Calculated properties

- LaB2C (R-3m): PBEsol calculated electronic band gap 0.00 eV
- MgBe4Se2S3 (C2): r²SCAN+rVV10 shear modulus 48 GPa, Young's modulus (Y) 120 GPa